Computed values

Within DFT-r2SCAN, monoclinic Co₂Rh₅Ir₂ [C2/m] is found to have a magnetic moment per atom of 0.00 μ_B/atom.